ωB97M-V//ωB97X-D3(BJ) run on gaseous La(vinyl)Cl2, name: dichloro(vinyl)lanthanum finished: La 5d AO contribution to the excess-electron MO (optimized anion) = 46 %, La 6s AO contribution to the excess-electron MO (optimized anion) = 38 %, proportion of the additional electron's orbital in the relaxed negative ion not described by the free atoms' occupied shells = 14 %, r_rms of the extra electron's orbital in the relaxed anion = 2.5 angstrom
ωB97M-V without VV10//ωB97X-D3(BJ) run on gaseous Fe(CO), name: carbonyliron (remark: a ground state's spin is unsure) finished: net dipole moment = 0.58 D
optB88-vdW//r²SCAN+rVV10 run on a-SiO2 with a surface OH coverage of 4.1 per nm², reaction O-H* + Hf(OtBu)4 → O-Hf(OtBu)3* + tBuOH (Hf(OtBu)4 = tetrakis(tert-butoxo)hafnium) at a full inhibitor layer of bis(dimethylamino)dimethylsilane (bound by SiMe2(NMe2)2 + H* → SiC4H12N* + C2H7N; 2.1 per nm²), in-plane cell area 1.45 nm² (remark: not checked against measurements; one patch of a glass that a learned potential made; the slab has a lower form) finished: ΔE‡ relative to the separated reactants = 0.24 eV, E(adsorbed products) − E(separated reactants) = -0.46 eV, ΔEr for non-interacting reactants going to non-interacting products = -0.19 eV
rev-vdW-DF2 run on sublimation 1/2 Ga2(C5H9O2)2(Et)4(s) → GaC9H19O2(g) (C5H9O2 has SMILES [O-]CC1CCCO1), molecular solid, P21/c, 4 f.u. per primitive cell, assumed isostructural with the aluminum analogue (remark: this method missed its lab check on differences between like compounds; this functional's sublimation energies depend on the pseudopotentials) finished: E_sub (no ZPE or thermal corrections) = 130.0 kJ mol⁻¹, sublimation enthalpy at 298 K from the static energy with a −2RT correction = 125.0 kJ mol⁻¹
one-shot HSE06 on r²SCAN+rVV10 orbitals and geometries run on freestanding (112)-oriented tetragonal HfO2 (P42/nmc) thin film with a thickness of 8 cation layers, hkl in the 3.6 × 3.6 × 5.2 Å cell setting, 2 H2O/36 Å² adsorbed on each face (remark: the same calculation in r2SCAN+rVV10 missed its lab check; it may have no barrier to the lower form; only metastable) finished: surface energy γ (mean of both faces, relative to the crystal and free H2O at 0 K) = 0.24 J m-2, adsorption energy per H2O relative to the bare film (negative if favorable) = -1.649 eV
HSE06 on r²SCAN+rVV10 geometries run on freestanding (001)-oriented tetragonal Hf0.5Zr0.5O2 (P42/nmc) thin film with a thickness of 2 cation layers, indexed with a = 3.6 Å, b = 3.6 Å, c = 5.2 Å, alternating Hf/Zr planes, unpassivated, symmetry imposed (remark: not checked against measurements) finished: E(parent bulk) − E(monoclinic P21/c bulk) = 124.3 meV per cation
r²SCAN on r²SCAN+rVV10 geometries run on hydrogenated amorphous silicon carbonitride (SiCN:H) with 21% H (modelled as Si46N32C26H28), one NH3 molecule, at one cell's bottleneck, in a ring of 11 Si, 5 C and 6 N atoms, centred 1.79 Å from the nearest atom of the undisturbed glass, closest contact H to N 1.85 Å (remark: not checked against measurements; the glass is a bond-switching model; for the intact gas, which may also react with the glass; counted from a lower form of the glass) finished: activation energy for diffusion, from the most stable site to the top of the easiest path through the glass = 2.22 eV
r²SCAN-D4/SMD//B3LYP-D4 run on aqueous cleavage of the Si-O bond of Si(OPO(OH)2)(OSiH3)2-OSiH3 (a cluster model of SiO2) by H3PO4, with 3 extra explicit water molecules and 1 M etchant, via an associative route (remark: this method missed its lab check; in ωB97M-V/SMD it lies below a neighboring minimum, so is no barrier from that side) finished: first transition-state free energy with respect to infinitely separated reactants (silicon–oxygen bond formation and hydrogen transfer, 25 °C) = 4.0 kJ mol⁻¹, Gibbs free energy change from the isolated reactants to the second transition state (hydrogen transfer) at 25 °C = 19.9 kJ mol⁻¹
r²SCAN+rVV10 run on a shorted capacitor of polar (Pca21) Hf0.5Zr0.5O2 (001) between Si-ended WSi2(001) electrodes, 8 cation planes thick, ordered alloy, tetragonal WSi2 strained to fit the film, abrupt single-domain model, polarization counted from cubic fluorite, at the interface that the polarization points toward (remark: not checked against measurements; the film reconstructed here) finished: areal density of contacts between oxygen in the film and silicon in the electrode = 3.8 per nm², shortest O(film)–Si(electrode) distance = 1.71 angstrom, average contact length d_avg from oxygen in the film to silicon in the electrode = 1.71 angstrom, areal density of contacts between zirconium in the film and silicon in the electrode = 9.5 per nm², shortest Zr(film)–Si(electrode) distance = 2.67 angstrom, average contact length d_avg from zirconium in the film to silicon in the electrode = 2.98 angstrom
PBE0-D3(BJ)//ωB97X-D3(BJ) run on gas-phase oxidative addition Ru(C2H5)Cp(CO) + HI → RuH(C2H5)CpI(CO) (remark: the same calculation in ωB97M-V missed its lab check on transition metals' reaction enthalpies; a species has a lower, rearranged form) finished: enthalpy change from reactants to products at 298 K = -86.1 kJ mol⁻¹
RPBE//rev-vdW-DF2 run on surface reaction N2H4(ad) → NH2NH(ad) + H(ad) on ethylbenzene-modified Ru(0001) (1.3 molecules nm⁻²), 1.59 nm² cell, PhEt: ethylbenzene finished: activation energy from the adsorbed reactant = 1.07 eV, reverse Ea relative to isolated adsorbed products = 1.73 eV
r²SCAN+rVV10 run on hydroxylated (0001) surface of α-Al2O3 with OH coverages of 5.1 nm⁻² (terminal) and 5.1 nm⁻² (bridging), surface O atom (bonded to H and 3 Al; 2.2 Å below the surface's top heavy atom; one of 7 alike) finished: O–H bond length = 0.97 angstrom, shortest O–Al bond length = 1.85 angstrom, longest O–Al bond = 2.11 angstrom
PBEsol on r²SCAN+rVV10 geometries run on short-circuited TiN(111)/wz-Al0.67Sc0.33N(0001)/TiN(111) heterostructure with each electrode terminated by its Ti plane, 8 cation planes thick, ordered alloy with zigzag chains of the rarer cation, rock-salt TiN strained to fit the film, abrupt single-domain model, with 1 N added for each outermost cation at its top interface, at the top electrode (remark: the same calculation in r2SCAN+rVV10 missed its lab check; the electrode is strained by up to 5.6%; an electrode reconstructed; includes any change in the interface's bonding) finished: Φn(P away from electrode) − Φn(P toward electrode) = 0.05 eV
r²SCAN-D4//ωB97X-D3(BJ) run on gaseous SnCl3(OCH2CF3), name: trichloro(2,2,2-trifluoroethoxo)tin (remark: not checked against measurements) finished: IE_v = 10.68 eV, adiabatic ionisation energy = 10.12 eV, vertical electron affinity = 1.18 eV, EA (adiabatic) = 2.66 eV, vertical detachment energy of the anion = 3.86 eV
RPBE on rescaled r²SCAN geometries run on RhAl (Pm-3m), N trapped at a vacancy of Al, N next to 4 Al and 1 Rh, one Rh atom moved from its own site to a site of Al, including the vacancy's formation, N taken from NH3 with release of H2, removed Al referred to the pure element (remark: not checked against measurements) finished: solution energy without ZPE correction = 5.55 eV, ZPE-corrected solution energy (ZPE from r2SCAN) = 5.14 eV
r²SCAN+rVV10 run on pseudomorphic W on bare TiN(111), ending in Ti, 2 monolayers (remark: the slab's magnetism may be an artefact) finished: WF = 4.55 eV, minimum first-layer–substrate Ti distance = 2.74 angstrom, Bader charge per atom in the first layer = -0.45 e, size of the outermost atomic layer's Hirshfeld spin moment, per atom = 0.00 μB, surface d-band center vs. EF, top layer = 0.15 eV